Simulation summary

N7V6Zr in R-3 was studied in GGA-PBEsol, where its electronic DOS in a window of about ±0.4 eV centered on the Fermi energy equals 0.704 states/eV per atom.
Within DFT-LDA, CN2NbZr2 in Pm is found to have an electronic DOS in a window of about ±0.4 eV centered on the Fermi energy of 0.510 states/eV per atom.
Si in Cmcm was studied in rev-vdW-DF2 (remark: doubtful: the k-mesh, or the interpolation on it, may be too coarse), where its electronic DOS in a window of about ±0.4 eV centered on the Fermi energy equals 0.389 states/eV per atom.
Within GGA-PBE, VYZr2 in P3m1 is found to have an electronic DOS in a window of about ±0.4 eV centered on the Fermi energy of 1.304 states/eV per atom, a spin polarisation near the Fermi level of -1.62 % and a max. atomic spin moment m_s of 1.287 Bohr magnetons.
Within rev-vdW-DF2, NbMo3S7Se in Pm (+3% biaxial strain in the (001) plane) is found to have an electronic DOS in a window of about ±0.4 eV centered on the Fermi energy of 0.299 states/eV per atom, an energy relative to the unstrained structure of 23.88 meV/atom and a mean in-plane stress (negative in compression) of 6.863 GPa.
Within optB88-vdW, As2Co in Pa-3 is found to have an electronic DOS in a window of about ±0.4 eV centered on the Fermi energy of 0.907 states/eV per atom and a relative total energy (P21/c phase taken as zero) of 171.7 meV/atom.
Within r2SCAN+rVV10, O8V3Zr in C2/m (-3% [010] uniaxial strain) is found to have an electronic DOS in a window of about ±0.4 eV centered on the Fermi energy of 0.394 states/eV per atom, a spin polarisation near the Fermi level of 99.22 % and a max. atomic spin moment m_s of 1.072 Bohr magnetons.
Within PBEsol+D3(BJ), AlB2Sb3 in P-6m2 is found to have an electronic DOS in a window of about ±0.4 eV centered on the Fermi energy of 0.329 states/eV per atom.
cubic perovskite CuF3Rb was studied in GGA-PBEsol, where its electronic DOS in a window of about ±0.4 eV centered on the Fermi energy equals 0.346 states/eV per atom.
Within GGA-PBE, Hf3Se7TaTe in P3m1 (-3% [0001] uniaxial strain) is found to have an electronic DOS in a window of about ±0.4 eV centered on the Fermi energy of 0.284 states/eV per atom.
Within r²SCAN, CrSn2 in Fddd (remark: not the ground state) is found to have an electronic DOS in a window of about ±0.4 eV centered on the Fermi energy of 0.578 states/eV per atom, a spin polarisation near the Fermi level of -0.93 % and a max. atomic spin moment m_s of 3.244 Bohr magnetons.
ZrTa5C6 in P-3m1 (-2% biaxial strain in the (0001) plane) was studied in r²SCAN, where its electronic DOS in a window of about ±0.4 eV centered on the Fermi energy equals 0.281 states/eV per atom, its energy relative to the unstrained structure equals 18.89 meV/atom and its mean in-plane stress (negative in compression) equals -13.51 GPa.
Within LAK, Hf2ZrNbO8 in C222 is found to have an electronic DOS in a window of about ±0.4 eV centered on the Fermi energy of 0.462 states/eV per atom.
Co8Mo3Ti in P-4m2 was studied in r²SCAN, where its electronic DOS in a window of about ±0.4 eV centered on the Fermi energy equals 1.067 states/eV per atom, its spin polarisation near the Fermi level equals -20.90 % and its max. atomic spin moment m_s equals 1.875 Bohr magnetons.
Si8TaTi3 in Pmm2 was studied in SCAN, where its electronic DOS in a window of about ±0.4 eV centered on the Fermi energy equals 0.304 states/eV per atom.
C3NbTa2 in C2/m was studied in GGA-PBE, where its electronic DOS in a window of about ±0.4 eV centered on the Fermi energy equals 0.311 states/eV per atom.
Within MS2, ordered SnSe1.25Te0.75 in Pm (with the lattice vectors of W4Se5Te3) is found to have an electronic DOS in a window of about ±0.4 eV centered on the Fermi energy of 0.386 states/eV per atom.
Mo2ReS8V in Pmm2 (under biaxial strain of +1.2% in the (010) plane) was studied in PBE+D3(BJ), where its electronic DOS in a window of about ±0.4 eV centered on the Fermi energy equals 0.405 states/eV per atom, its energy relative to the unstrained structure equals 3.108 meV/atom and its mean in-plane stress (negative in compression) equals 2.644 GPa.
Within GGA-PBEsol, AlN3W2 in C2/m (with the lattice vectors of W2VN3) is found to have an electronic DOS in a window of about ±0.4 eV centered on the Fermi energy of 0.247 states/eV per atom.
Within GGA-PBEsol, O4PbRu in P-421m (under biaxial strain of -3% in the (100) plane, other dimensions fixed) (remark: doubtful: the average over energy may be far from the value at the Fermi level itself, and can even change the other way) is found to have an electronic DOS in a window of about ±0.4 eV centered on the Fermi energy of 0.430 states/eV per atom.
ordered Ta0.5Nb0.5N in Pmma was studied in GGA-PBE, where its electronic DOS in a window of about ±0.4 eV centered on the Fermi energy equals 0.180 states/eV per atom.
Ba2La2MnO6 in I4/mmm (uniaxially strained by -1.5% along [110], zero transverse strain) was studied in PW91 (remark: doubtful), where its electronic DOS in a window of about ±0.4 eV centered on the Fermi energy equals 0.196 states/eV per atom and its spin polarisation near the Fermi level equals -29.74 %.
CrMo7N8 in P3m1 (under biaxial strain of +2.4% in the (0001) plane) was studied in WC (remark: doubtful: the average over energy may be far from the value at the Fermi level itself, and can even change the other way), where its electronic DOS in a window of about ±0.4 eV centered on the Fermi energy equals 0.423 states/eV per atom.
Pt3S6Se2Ta in P2/m was studied in PBE+D3(BJ) (remark: doubtful: the average over energy may be far from the value at the Fermi level itself, and can even change the other way), where its electronic DOS in a window of about ±0.4 eV centered on the Fermi energy equals 0.331 states/eV per atom.